We ran r²SCAN+rVV10 on the reaction O-H* + SiH3(NiPr2) → O-SiH2(NiPr2)* + H2 (SiH3(NiPr2) = (diisopropylamino)silane) on a-SiO2 with a surface OH coverage of 4.1 per nm² (in-plane cell area 1.45 nm²) (remark: this method missed its lab check on barriers; one patch of a glass that a learned potential made; the slab has a lower form) and found that its energy of the transition state with respect to the separated reactants is 0.51 eV. When the step in which adsorbed MoOCl4 and adsorbed SiI3 react to give adsorbed MoOCl3 and adsorbed SiClI3 on Si-terminated Mo3Si(110) is calculated with harmonic transition-state theory on RPBE//rev-vdW-DF2, the log10 of the forward rate constant in s⁻¹ at 200 °C, per site at unit coverages is -4.9, the log10 of the forward rate constant in s⁻¹ at 300 °C, per site at unit coverages is -1.7, the log10 of the forward rate constant in s⁻¹ at 400 °C, per site at unit coverages is 0.5 and the 300 °C reverse rate constant per site at unit coverages, log10(k/s⁻¹) is -0.5. We ran RPBE//rev-vdW-DF2 on the dissociation of adsorbed MoOBr2 into adsorbed MoOBr and Br on Mo(110) (remark: this method puts whole depositions too far uphill) and found that its reaction energy with each species adsorbed separately is -0.89 eV. We ran HSE06 on r²SCAN geometries on a Zn atom (bonded to 4 O; 3.23 Å from the defect) at an O vacancy holding one H (charge -1; as H on metal; the missing O was bonded to 2 In and 1 Zn; nearest metals Zn at 1.7 Å, In at 1.7 Å, In at 2.3 Å, Zn at 3.2 Å and In at 3.3 Å) in low-density a-InGaZnO4 (ρ = 5.53 g/cm³) (remark: such values missed their lab check; a learned potential made the glass; metals trap two of the electrons, and in HSE06 such forms are almost never as stable as charge +1) and found that its ⁶⁷Zn C_Q is -15.1 MHz. When AlCl3 on H-terminated 4H-SiC(000-1), all top-layer C dangling bonds capped by H (1.02 intact molecules per nm²) is calculated with rev-vdW-DF2//r²SCAN+rVV10 (remark: not checked against measurements), the ΔE_ads relative to ½ Al2Cl6(g) is 0.18 eV. We ran r2SCAN on wurtzite Al0.67Sc0.33N with B on 8.33% of the cation sites ((0001) film at +3% biaxial strain, one quasi-random Al28Sc16B4N48 cell) (remark: the same calculation in r2SCAN+rVV10 missed its lab check) and found that its ε_∞,⊥ is 5.16 and its electronic dielectric constant along [0001] is 5.47. When TiN (Fm-3m, No. 225) (uniaxial strain ⊥ (100), zero transverse strain) is calculated with r2SCAN (remark: past the first instability in r2SCAN), the in-plane normal stress along [010] at maximum stress (tension positive) is 15.2 GPa, the normal stress along the in-plane direction transverse to [010] at the highest stress (tensile positive, compressive negative) is 15.2 GPa, the d_min(Ti–N) at peak stress (neighbor pairs of the unstrained lattice) is 2.12 Å and the d_max(Ti–N) at peak stress over pairs that are neighbors at zero strain is 2.43 Å. When ZrO2 (polar orthorhombic Pca2₁) doped with Gd on 6.25% of the cation sublattice and charge-balanced by vacancies on 1.56% of O sites (Zr30Gd2O63 SQS (one configuration), (111) film strained biaxially by -1%, collective polarization reversal, anions crossing the cation planes, Pbcm-mediated) is calculated with HSE06 on r²SCAN+rVV10 geometries (remark: not checked against measurements), the activation barrier for ferroelectric switching is 174.7 meV per formula unit. We ran B2GP-PLYP-D3(BJ)//ωB97X-D3(BJ) on the gas-phase dissociative electron attachment e⁻ + Ru(allyl)2(CO) → Ru(allyl)2⁻ + CO (remark: not checked against measurements) and found that its thermodynamic threshold energy at 0 K is 0.92 eV. We ran PBEsol on Hf0.5Zr0.5O2 (polar orthorhombic Pca2₁) doped with Zn on 6.25% of the cation sublattice and charge-balanced by vacancies on 3.12% of O sites (zero stress, one Hf15Zr15Zn2O62 SQS supercell, coherent switching path through the t-phase) (remark: the same calculation in r2SCAN+rVV10 missed its lab check; real films switch at far lower fields) and found that its intrinsic coercive field for forward switching, from the steepest slope of the energy path is 10.2 MV/cm and its intrinsic switching field from the maximum slope of the energy path, backward is 8.5 MV/cm. When the (F_O–V_Ga) defect complex in β-Ga2O3 (charge +1, spin 3/2, on the Ga site with 4 O at a mean 1.84 Å and the O site with 3 Ga at a mean 1.91 Å, about Cs symmetry, nucleus: Ga with 6 O at 1.91 to 2.06 Å, 3.42 Å from the atom with the most spin, mean of 2 alike) is calculated with DD-PBE0 on HSE06 geometries (remark: the ground state is unsure), the Voronoi spin population of the atom is -0.006 electrons. When the gas-phase reaction BiH2Et → BiH3 + C2H4 is calculated with ωB97M-V//PBE0-D3(BJ) (remark: not checked against measurements), the ΔH_rxn at 298 K is 98.2 kJ mol⁻¹, the ΔG (298 K, 1 bar) is 58 kJ mol⁻¹, the ΔG (500 K, 1 bar) is 30 kJ mol⁻¹ and the ΔG (700 K, 1 bar) is 3 kJ mol⁻¹.